Crystal, Symmetry, Case, expt., Functional, Remark, Result
PdNiSi2, P21/m, "(010) surface, 6.8 Å film", -, GGA-PBE, -, WF 4.69 eV
MnSb4, No. 12, -, -, PET-OMat-S (machine-learned potential), -, wavenumber of the lowest-lying optical phonon at the Brillouin zone centre (negative if imaginary) 59.36 1/cm
wurtzite gallium arsenide, -, "(10-10) face, 6.9 Å film", "GaAs (F-43m): surface energy = 0.87 J/m² ((110) face, fracture energy, fracture experiments)", rSCAN, doubtful: it includes the strain energy of another functional's geometry, surface energy 0.60 J m-2
SnGe7Se5S3, No. 6, -, -, rev-vdW-DF2, -, heat of formation -0.33 eV atom⁻¹
TlBiS2, R-3m, "(11-20) surface, 6.1 Å film", -, rSCAN, -, WF 4.28 eV
ZnCdSe2, No. 26, "(010) face, 7.2 Å film", -, GGA-PBEsol, -, surface energy 0.33 J m-2
GeSi2N4, P21/m, "V substituting for Si (site 1 of 2), 1 in 8", -, GGA-PBEsol, -, "cell length a 7.820 Å; unit-cell edge length b 3.005 Å; unit-cell parameter c 7.818 Å; ⟨dNN⟩ (dopant site, 4-fold coordination) 1.845 Å; relative variation of the volume per atom 1.857 %"
SbBr3, C2/m, -, -, PBE+D3(BJ), -, calculated minimum direct energy gap 2.188 eV
wurtzite magnesium telluride, -, "(10-10) face, 16.0 Å film", -, LDA, doubtful: it includes the strain energy of another functional's geometry, surface energy 0.42 J m-2
rock-salt zirconium nitride, -, "(001) face, 13.8 Å film", ZrN (Fm-3m): work function = 3.9 eV, LDA, -, WF 2.71 eV
NbTaLi2O6, No. 146, "V_Li^{×} (site 1 of 2), 40-atom cell", -, GGA-PBE, -, mean outward relaxation of the nearest neighbours around the defect 0.115 Å; max. displacement of host atoms 0.158 Å
ZrTi2CN2, No. 107, "B_N (next to 2 Ti and 4 Zr), 1 in 10", -, LDA, -, D(E) averaged from about 0.4 eV below to about 0.4 eV above EF 0.334 states/eV per atom
WTi, No. 65, "(010) face, 4.5 Å film", -, GGA-PBEsol, -, surface energy 2.72 J m-2
ZnMg2Cl6, No. 12, "two-dimensional structure, 1 layer", -, PBE+D3, -, electron affinity 3.06 eV
AlInS3, No. 161, -, -, GGA-PBEsol, -, mean atomic volume 19.2 Å³/atom
AlInSb2, No. 156, -, -, r²SCAN, -, cell length a 4.487 Å; unit-cell parameter c 7.401 Å